Computed values

clean RuAl(110) surface, surface Ru atom (bonded to H, 6 Al and 4 Ru, and to Cl of the adsorbate; 0.1 Å above the adsorbate-free surface's top heavy atom) beside reacted HCl (split into Cl (on Al and Ru) and H (on Ru)), coverage = 1.00/nm2 / r2SCAN ΔSCF on r2SCAN+rVV10 geometries (remark: its lab check passed, but had no case like this; other products may be lower) / Ru 3d5/2 core-level shift with respect to the substrate line: 0.13 eV / initial-state component of the Ru 3d5/2 binding energy shift with respect to the substrate line: 0.24 eV / Ru 3d5/2 final-state shift vs. the substrate line: -0.11 eV